OSiO adsorbed on Si-terminated TaSi2(10-12)
functional: RPBE//rev-vdW-DF2
remark: the same calculation in rev-vdW-DF2 missed its lab check
formation energy w.r.t. H2O(g) + SiH4(g) + H2(g): -1.43 eV

atomic Al adsorbed on Al-terminated RuAl(100) precovered with 20.5 O per nm², 1.07 nm² cell
functional: rev-vdW-DF2
remark: this method missed its lab check on clean surfaces; the surface itself rearranges; an adsorbed state may be short-lived; the layer has a lower arrangement that the search missed; may include a further rebuilding of the surface
formation energy with solid elemental Al as reference: -2.67 eV
shift in adsorption energy vs. the clean surface (positive if weaker): -3.44 eV

F on O's site in amorphous In-Ga-Zn oxide (In:Ga:Zn = 3:1:2), at an O site originally bonded to In at 2.09 Å, In at 2.10 Å, In at 2.15 Å, Fermi level at the conduction band minimum, against ½F2 and ½O2
functional: HISS
remark: a learned potential made the glass; not checked against measurements; one site in one model; in a larger cell the conduction band may take its electrons; includes a lasting rearrangement of the glass
E_form, charge state -1: 0.15 eV

SiH3SiH2 on Ni/Si-terminated NiSi(111) with preadsorbed acac (1.9 nm⁻²), 1.54 nm² cell, acac: acetylacetonate
functional: RPBE//rev-vdW-DF2
remark: the same calculation in rev-vdW-DF2 missed its lab check on clean surfaces
E_f (vs. SiH4(g), H2(g)): 0.03 eV